Calculated properties

α-quartz SiO2 in P3221, vacancy of Si, net spin 0 μB at charge 0 and 1 μB at charge -1, in a metastable form at charge 0 by hybrid DFT (HSE06) (remark: may be a broken-symmetry spin state; one charge is never the lowest (negative U); one vibration describes it poorly; such values missed their lab check) -> Huang-Rhys parameter for charge state 0, from the relaxed geometry of charge state -1 100, effective mode energy in charge state 0, one-dimensional 0/-1 configuration coordinate 17 meV, Huang-Rhys parameter for charge state -1, from the relaxed geometry of charge state 0 45, effective mode energy in charge state -1, one-dimensional 0/-1 configuration coordinate 28 meV, FWHM at 0 K of the luminescence from hole capture by a centre of charge -1 0.56 eV
m-hafnia, rhenium on the hafnium site (Re_Hf), net spin moment: 2 μB for charge -1, 3 μB for charge -2 by HISS (remark: a lower electronic state was found; one charge is never the lowest (negative U); the spin is unsure; one vibration describes it poorly; such values missed their lab check) -> Huang-Rhys parameter for charge state -1, from the relaxed geometry of charge state -2 100, effective mode energy in charge state -1, one-dimensional -1/-2 configuration coordinate 23 meV, effective mode energy in charge state -2, one-dimensional -1/-2 configuration coordinate 18 meV